ordered W0.5Mo0.5Se2, atomically thin sheet, +0.75% uniaxial strain in its plane, at right angles to a shortest lattice vector by PBEsol => transverse strain in the plane -0.140 %
TaSnSe4, atomically thin sheet, +3% uniaxial strain along a shortest lattice vector by PBEsol => transverse strain in the plane -0.639 %
ordered MoS0.5Se1.5, atomically thin sheet, -3% uniaxial strain along a shortest lattice vector by PBEsol => transverse strain in the plane 0.617 %
HfPtS2Te2, atomically thin sheet, -0.75% uniaxial strain along a shortest lattice vector by PBE => transverse strain in the plane 0.129 %
TaMoS4, sheet, +0.5% uniaxial strain in its plane, at right angles to a shortest lattice vector by PBEsol => transverse strain in the plane -0.128 %
ZrSnSe4, atomically thin sheet, -2.4% uniaxial strain in its plane, at right angles to a shortest lattice vector by PBE => transverse strain in the plane 0.925 %
SnMoSe4, atomically thin sheet, +1.6% uniaxial strain in its plane, at right angles to a shortest lattice vector by PBE => transverse strain in the plane -0.616 %
Ga4N3Cl3, atomically thin sheet, -1% uniaxial strain along a shortest lattice vector by LDA => transverse strain in the plane 0.397 %
WZrS4, sheet, +1% uniaxial strain in its plane, at right angles to a shortest lattice vector by PBE => transverse strain in the plane -0.254 %
TaWS3Se, atomically thin sheet, -1% uniaxial strain in its plane, at right angles to a shortest lattice vector by PBEsol => transverse strain in the plane 0.259 %
HfTaSe2Te2, atomically thin sheet, +2% uniaxial strain along a shortest lattice vector by PBEsol => transverse strain in the plane -0.449 %
LuNbSe4, atomically thin sheet, -0.75% uniaxial strain in its plane, at right angles to a shortest lattice vector by PBE => transverse strain in the plane 0.151 %